First-principles data

formula  space group  system  method  remark  result
Si2N2O  Cmc21  B on Si's site next to a vacancy of O, in its lowest form at each charge  DFT-r2SCAN  not checked against measurements  lowest principal value of the force dipole tensor at defect charge q = +1, Fermi level at the top of the valence band (positive when it dilates the crystal) -6.1 eV; intermediate principal component of the defect elastic dipole in charge state +1, Fermi energy at the valence-band maximum, positive for a defect that expands the host -3.7 eV; highest principal component of the elastic dipole tensor, P_max (charge state +1, Fermi level at the valence band maximum, positive for expansion of the host) -0.4 eV
c-Si  -  defect pair of an interstitial Ni atom and substitutional Sn, charge +1, spin 1/2, about Cs symmetry, nucleus: Ni with 5 Si at 2.26 to 2.38 Å and 1 Sn at 2.52 Å, part of the defect and with the most spin  DD-PBE0 on HSE06 geometries  not checked against measurements; sensitive to the k-mesh  NQCC of ⁶¹Ni -2.89 MHz
α-quartz SiO2(0001) surface with 9.7 geminal OH groups per nm²  -  etch step (*O)SiF3 + HF(g) + MeOH(g) → *OH + CH3OH(g) + SiF4(g) (HF breaking the last Si-O back bond, with MeOH as the proton's relay; once the site has reacted with 1 HF), in-plane cell area of 1.44 nm²  HSE06-D3(BJ)//r2SCAN+rVV10 with a CCSD(T) cluster correction  r2SCAN+rVV10 missed its lab check on barriers  ΔE‡ relative to the adsorbed reactants 1.35 eV; transition-state energy minus the sum of the isolated reactant energies 0.11 eV; reverse activation barrier with respect to the adsorbed final state 0.87 eV; overall reaction barrier, taken as the greatest climb from any state to a later one on the energy profile including desorption 1.35 eV
an O vacancy with added 2 F near the interface of amorphous La2O3 on amorphous SiO2  -  1.8 Å into the amorphous La2O3 from interface 1  DFT-HSE06  one site in one model; a nearby site is lower; a lower state of another sort isn't counted; includes a wider rearrangement of the stack; not checked against measurements  −ΔE for the capture of 2 free F atoms, with q = +1 before and after capture 11.03 eV
amorphous In-Ga mixed oxide with a molar In-to-Ga ratio of 2:1  -  O atom (bonded to 1 In and 2 Ga; 3.36 Å from the defect) at an O vacancy holding one H (charge -1; as H on metal; the missing O was bonded to 1 In and 2 Ga; nearest metals Ga at 1.7 Å, Ga at 1.9 Å, In at 1.9 Å, In at 3.2 Å and In at 3.3 Å)  DFT-r2SCAN  not checked against measurements; a learned potential made the glass; it may ionize in a larger cell; metals trap two of the electrons, and in HSE06 such forms are almost never as stable as charge +1; without the cell's charged background, about 0.2 eV higher per unit of positive charge; with the core hole its sign may differ  O 1s BE shift (initial state only) vs. mean O BE of the defect-free film 0.03 eV; initial-state O 1s core-level binding energy shift relative to the same atom in the defect-free structure 0.03 eV
amorphous In-Ga-Zn-O (In:Ga:Zn = 1:4:1)  -  H atom (of a hydroxyl; nearest O at 0.970 and 2.46 Å; its O has Zn at 2.01 Å (which has 4 O), In at 2.27 Å (5 O), In at 2.62 Å (7 O)) at interstitial H (charge +1; as a hydroxyl; nearest metals Zn at 2.4 Å, In at 2.7 Å, In at 2.8 Å, Zn at 2.9 Å and Ga at 3.2 Å)  LAK on r2SCAN geometries  such values missed their lab check, which had only other elements; a learned potential made the glass  electric quadrupole coupling constant C_Q of the ²H nucleus 0.293 MHz; asymmetry parameter of the nuclear quadrupole interaction 0.02
the reaction CH3OH* → CH2OH* + H* on Mo(110) precovered with 2.3 acac per nm²  -  1.75 nm² cell, acac: acetylacetonate  r2SCAN+rVV10//rev-vdW-DF2  the same calculation in rev-vdW-DF2 missed its lab check on clean surfaces' barriers; the layer has a lower arrangement that the search missed; the barrier may be too high, as the path starts above the reactants' lowest state; any barrier to entering the layer is left out  transition-state energy relative to the gas-phase reactant 0.04 eV
amorphous In-Ga mixed oxide with a molar In-to-Ga ratio of 1:1  -  In atom (neighbours O at 2.04, 2.05, 2.10 and 2.28 Å; nearest metal Ga at 3.07 Å; 2.33 Å from the defect) at an O vacancy with one H 3.4 Å away (charge 0; as H on metal; the missing O was bonded to 3 In and 1 Ga; the metals nearest to the vacant site are In at 1.6 Å, Ga at 2.2 Å, In at 2.3 Å, In at 3.3 Å and Ga at 3.6 Å)  HSE06 on r2SCAN geometries  a learned potential made the glass; this form is never the stable one in HSE06  s-orbital spin population in the atom's PAW sphere 0.029 electrons; p spin population ρp inside the atom's PAW sphere 0.035 electrons; d component of the site-projected spin magnetisation (PAW sphere) 0.014 electrons